DFT results

We ran transition-state theory on ωB97M-V//r2SCAN+rVV10 on the reaction OctSH → C8H17S* + H* (by S-H scission; OctSH = 1-octanethiol) on non-crystalline HfO2 with 6.7 surface OH groups per square nanometer (2.39 nm² surface unit cell, gas-phase pressure of 10 Pa) (remark: r2SCAN+rVV10 missed its lab check on sticking probabilities; one patch of a glass that a learned potential made; with estimated vibrations) and found that its log10 of the rate constant of the reaction from the adsorbed state in s⁻¹ (250 °C) is 7.5.